First-principles data

| crystal | space group | system | method | remark | length of the shortest indium-phosphorus bond at the In core [Å] | max. In-P bond length, In core [Å] | d(In-In) at the In core [Å] |
|---|---|---|---|---|---|---|---|
| InP | F-43m, No. 216 | 60° perfect dislocation, Burgers vector 1/2⟨110⟩, line along ⟨110⟩, glide plane (111), core structure: glide set, with a 5/7 ring and a single period, dipole array with cores 20 Å apart | DFT (r2SCAN) | not checked against measurements | 2.48 | 2.73 | 2.75 |